DFT results

Within HSE06 on r²SCAN geometries, a Ga atom (bonded to 4 O at 1.82 to 1.93 Å) in a-In–Ga–Zn–O with cation ratio In:Ga:Zn = 3:1:2 (defect-free, quenched sample 2) (remark: such values missed their lab check; a learned potential made the glass) is found to have a C_Q (e²qQ/h) of ⁷¹Ga of 22.3 MHz.